LiSrCuCl6 (P312)
functional: PBEsol+DMFT
largest lasting moment of a d shell in the paramagnet: 0.638 μB
largest instantaneous moment of a d shell: 0.934 μB
mass enhancement of the quasiparticles: 1.763

MoSiGe (P3212), at 9 GPa
functional: PBEsol+DMFT
largest lasting moment of a d shell in the paramagnet: 0.000 μB
largest instantaneous moment of a d shell: 1.684 μB

Ni3Al (I4/mmm)
functional: PBEsol+DMFT
largest lasting moment of a d shell in the paramagnet: 0.202 μB
largest instantaneous moment of a d shell: 1.009 μB
mass enhancement of the quasiparticles: 1.637

MgRhSc (P-62m)
functional: PBEsol+DMFT
largest lasting moment of a d shell in the paramagnet: 0.022 μB
largest instantaneous moment of a d shell: 1.075 μB
mass enhancement of the quasiparticles: 1.021

CCo2 (Pnnm)
functional: PBEsol+DMFT
largest lasting moment of a d shell in the paramagnet: 0.204 μB
largest instantaneous moment of a d shell: 1.447 μB
mass enhancement of the quasiparticles: 1.489

GaRuSr2 (R3m), under 4.5 GPa pressure
functional: PBEsol+DMFT
largest lasting moment of a d shell in the paramagnet: 0.082 μB
largest instantaneous moment of a d shell: 1.356 μB
mass enhancement of the quasiparticles: 1.079

GePdSe4 (P2/m)
functional: PBEsol+DMFT
largest lasting moment of a d shell in the paramagnet: 0.012 μB
largest instantaneous moment of a d shell: 0.960 μB
mass enhancement of the quasiparticles: 1.012

L12 MnNi3
functional: PBEsol+DMFT
largest lasting moment of a d shell in the paramagnet: 3.444 μB
largest instantaneous moment of a d shell: 3.623 μB

orthorhombic GeNi (Pnma)
functional: PBEsol+DMFT
largest lasting moment of a d shell in the paramagnet: 0.042 μB
largest instantaneous moment of a d shell: 0.986 μB
mass enhancement of the quasiparticles: 1.159

BaS3Ti (R-3c), constrained to the BaHfS3 lattice
functional: PBEsol+DMFT
largest lasting moment of a d shell in the paramagnet: 0.052 μB
largest instantaneous moment of a d shell: 1.454 μB

HfZrCo2Zn (Imm2), +0.75% uniaxial strain along [010]
functional: PBEsol+DMFT
largest lasting moment of a d shell in the paramagnet: 0.140 μB
largest instantaneous moment of a d shell: 1.420 μB
mass enhancement of the quasiparticles: 1.188

MoPRu (P-62m), constrained to the ZrRuP lattice
functional: PBEsol+DMFT
largest lasting moment of a d shell in the paramagnet: 0.393 μB
largest instantaneous moment of a d shell: 1.859 μB
mass enhancement of the quasiparticles: 1.324

NiSi (P4/nmm)
functional: PBEsol+DMFT
largest lasting moment of a d shell in the paramagnet: 0.009 μB
largest instantaneous moment of a d shell: 0.967 μB
mass enhancement of the quasiparticles: 1.107

NbSi6Ta2 (C222)
functional: PBEsol+DMFT
largest lasting moment of a d shell in the paramagnet: 0.067 μB
largest instantaneous moment of a d shell: 1.708 μB
mass enhancement of the quasiparticles: 1.020

Cl5F3Pd2 (Cm)
functional: PBEsol+DMFT
largest lasting moment of a d shell in the paramagnet: 0.025 μB
largest instantaneous moment of a d shell: 1.096 μB

CdFe2Y3 (P4/mmm), constrained to the Y3Fe2Zn lattice
functional: PBEsol+DMFT
largest lasting moment of a d shell in the paramagnet: 1.013 μB
largest instantaneous moment of a d shell: 1.943 μB
mass enhancement of the quasiparticles: 1.952

CuFeO6Sr2 (R-3)
functional: PBEsol+DMFT
largest lasting moment of a d shell in the paramagnet: 3.077 μB
largest instantaneous moment of a d shell: 3.315 μB

Ag2AsNi3 (R-3m)
functional: PBEsol+DMFT
largest lasting moment of a d shell in the paramagnet: 0.155 μB
largest instantaneous moment of a d shell: 0.979 μB
mass enhancement of the quasiparticles: 1.631

Fe5Ga (C2/m), uniaxial strain ∥ [010]: +2.4%
functional: PBEsol+DMFT
largest lasting moment of a d shell in the paramagnet: 1.991 μB
largest instantaneous moment of a d shell: 2.442 μB

NbTe (P-6m2)
functional: PBEsol+DMFT
largest lasting moment of a d shell in the paramagnet: 0.162 μB
largest instantaneous moment of a d shell: 1.799 μB
mass enhancement of the quasiparticles: 1.156

Cr2F6Sr (P-31m)
functional: PBEsol+DMFT
largest lasting moment of a d shell in the paramagnet: 3.929 μB
largest instantaneous moment of a d shell: 3.951 μB

O2TiV3Zr2 (Imm2)
functional: PBEsol+DMFT
largest lasting moment of a d shell in the paramagnet: 0.457 μB
largest instantaneous moment of a d shell: 1.940 μB
mass enhancement of the quasiparticles: 1.370

NiMn (R-3m)
functional: PBEsol+DMFT
largest lasting moment of a d shell in the paramagnet: 3.218 μB
largest instantaneous moment of a d shell: 3.461 μB

MoN2F4 (P-1), at 1 GPa
functional: PBEsol+DMFT
largest lasting moment of a d shell in the paramagnet: 1.881 μB
largest instantaneous moment of a d shell: 2.107 μB

infinite-layer CaCuO2, uniaxial strain ∥ [100]: +1%
functional: PBEsol+DMFT
largest lasting moment of a d shell in the paramagnet: 0.242 μB
largest instantaneous moment of a d shell: 0.794 μB
mass enhancement of the quasiparticles: 2.107

Ba2RuRhSi2 (P-4m2)
functional: PBEsol+DMFT
largest lasting moment of a d shell in the paramagnet: 0.057 μB
largest instantaneous moment of a d shell: 1.390 μB
mass enhancement of the quasiparticles: 1.028

NiRu3 (P-6m2)
functional: PBEsol+DMFT
largest lasting moment of a d shell in the paramagnet: 0.158 μB
largest instantaneous moment of a d shell: 1.582 μB
mass enhancement of the quasiparticles: 1.367

HfTe6Ti2 (P-31m), -3% (0001) biaxial strain
functional: PBEsol+DMFT
largest lasting moment of a d shell in the paramagnet: 0.136 μB
largest instantaneous moment of a d shell: 1.556 μB
mass enhancement of the quasiparticles: 1.121

C15b CaMgNi4
functional: PBEsol+DMFT
largest lasting moment of a d shell in the paramagnet: 0.146 μB
largest instantaneous moment of a d shell: 0.965 μB
mass enhancement of the quasiparticles: 1.658

Ga3Pd2Sc3Si (P-62m)
functional: PBEsol+DMFT
largest lasting moment of a d shell in the paramagnet: 0.000 μB
largest instantaneous moment of a d shell: 0.761 μB
mass enhancement of the quasiparticles: 1.003

Ru2TaW2 (I4/mmm)
functional: PBEsol+DMFT
largest lasting moment of a d shell in the paramagnet: 0.196 μB
largest instantaneous moment of a d shell: 1.563 μB
mass enhancement of the quasiparticles: 1.153

Al3CuRu2 (P4/mmm)
functional: PBEsol+DMFT
largest lasting moment of a d shell in the paramagnet: 0.045 μB
largest instantaneous moment of a d shell: 1.354 μB
mass enhancement of the quasiparticles: 1.079